| Formula | Space group | Case | Theory | Remark | Result |
|---|---|---|---|---|---|
| Mg3NiO4 (magnesium nickel oxide) | Pm-3m, no. 221 | (100) face, MgNiO2 termination above Mg2O2, from the bulk band edges | r²SCAN+U | - | conduction band minimum below the vacuum level 1.54 eV |
| Sr2Ca3Ag2 intermetallic | C2/m, no. 12 | (20-1) face, Sr termination above Ca | r²SCAN | - | work function 2.53 eV |
| In5As3S3 | Pmm2, no. 25 | (110) face, half a layer of In termination above S, from the bulk band edges | r²SCAN+rVV10 | - | valence band maximum below the vacuum level 5.50 eV |
| GaSe2 (gallium selenide) | P1, no. 1 | I_{Se} center, on the 1a site, fractional coordinates 0.4, 0.49, 0.43 | r²SCAN+rVV10 with HSE06 band edges | - | zero-phonon line energy E_ZPL for capture of an electron by the defect with charge +1 0.98 eV; reorganisation energy λ for electron capture by a centre of charge +1 0.48 eV; average phonon energy for electron capture in charge state +1 21 meV; HR factor S, lower limit (e⁻ capture, charge state +1) 22.9; configuration-coordinate crossing-point barrier for electron capture by the +1 charge state 0.13 eV; emission peak energy for radiative electron capture in charge state +1 0.50 eV |
| Ag2CuVTe4 (silver copper vanadium telluride) | P-42m, no. 111 | (001) face, half a layer of Cu termination above 2 Te, from the bulk band edges | HSE06 | - | valence band maximum below the vacuum level 4.64 eV |
| YAg3P2S8 | C2/c, no. 15 | (001) face, S termination above 2 S, P and S, from the bulk band edges | r²SCAN | - | conduction band minimum below the vacuum level 4.41 eV |
| ScCoSi2 (scandium cobalt silicide) | Cmcm, no. 63 | (021) face, Sc termination above Si | r²SCAN | - | azimuthally averaged tensile surface stress 3.0 N/m |
| WSb2O6 | P-1, no. 2 | (001) face, 4 O termination above 4 Sb, from the bulk band edges | r²SCAN | - | conduction band minimum below the vacuum level 5.42 eV |
| ScHfGe2 (scandium hafnium germanide) | Amm2, no. 38 | (111) face, Ge termination above Hf and, on the other side, Ge termination above Sc | r²SCAN | - | mean E_surf 1.18 J/m²; half the trace of the mean surface stress tensor (tensile positive) 2.3 N/m |
| Ba5Bi2O10 (barium bismuth oxide) | Cc, no. 9 | (010) face, Ba2O2 termination above O | r²SCAN | - | shift of the outer Ba atoms toward the vacuum, relative to the slab midplane -0.09 Å |
| MgIn2SnAs4 | I-42m | (101) surface, ending in half a plane of Mg over As | r²SCAN+rVV10 | - | surface energy per unit area 0.96 J/m² |
| La2MgPtO6 (lanthanum magnesium platinum oxide) | P21/c, no. 14 | V_{La} center | r²SCAN with HSE06 band edges | further charges may be stable | PL FWHM (300 K, electron capture, initial charge -2) 0.57 eV |